Computed values

cubic Ti₃SbH [Pm3̄m] by PBEsol → magnetic moment 0.00 μB/atom
rhombohedral MgMoN₂ [R3m] by r2SCAN → magnetic moment 0.00 μB/atom
orthorhombic CsKFe₂O₄ [C222₁] by r2SCAN → magnetic moment 0.00 μB/atom
monoclinic Ba₂Cr₃CoAs₄ [C2/m] by r2SCAN → magnetic moment 0.90 μB/atom
ScZr4Cl5 [P-1] by r2SCAN+D4 → magnetic moment 0.00 μB/atom
cubic KAu [Pm3̄m] by PBE → magnetic moment 0.00 μB/atom
monoclinic HgCdO₂ [C2/m] by r2SCAN → magnetic moment 0.00 μB/atom
cubic TaRuSb [F4̄3m] by r2SCAN → magnetic moment 0.00 μB/atom